cubic AlMo3 [Pm-3n], Cr3Si prototype, [110] tensile loading, all other stresses zero / r²SCAN / stiffness of the softest long-wavelength acoustic wave (at 17.5% tensile strain): 32.2 GPa
Ni2Al3 [P-3m1], D513 structure, in shear on (10-11) along [-12-10], other stresses relaxed / r²SCAN (remark: the indices depend on the axes' setting, which may be turned 180° about c from the usual one) / stiffness of the softest long-wavelength acoustic wave (at 24.5% shear strain): 5.4 GPa